According to PBEsol, hexagonal AlC₆SiSr₂ [#187] has a magnetic moment of 0.00 μB/atom.
According to r2SCAN, monoclinic Ba₃In₂N₄ [#15] has a magnetic moment of 0.00 μB/atom.
At the r2SCAN level, tetragonal Cl₂Pt₄SSe₂ [#119] shows a magnetic moment of 0.00 μB/atom.
At the r2SCAN level, cubic Al₂K₃O₁₂V₃ [#230] shows a magnetic moment of 0.00 μB/atom.
At the optB86b-vdW level, CsCl-type ClTl shows a magnetic moment of 0.00 μB/atom.
At the r2SCAN level, tetragonal In₂LiNb₂Ti [#99] shows a magnetic moment of 0.00 μB/atom.
According to r2SCAN, Ti2Nb2CN3 [R-3m] has a magnetic moment of 0.00 μB/atom.
According to r2SCAN+U, rhombohedral MnNa₂O₆Te [#146] (remark: the magnetic order is undecided) has a magnetic moment of 0.30 μB/atom.
At the r2SCAN+rVV10 level, monoclinic S₂SbTl [#11] shows a magnetic moment of 0.00 μB/atom.
According to r2SCAN, Ag2CuTaS4 [P-42m] has a magnetic moment of 0.00 μB/atom.
According to r2SCAN, orthorhombic NdSbTe₃Y [#25] (remark: 4f moments left out) has a magnetic moment of 0.00 μB/atom.
According to r2SCAN, BaAlSiBi [I4/mmm] has a magnetic moment of 0.00 μB/atom.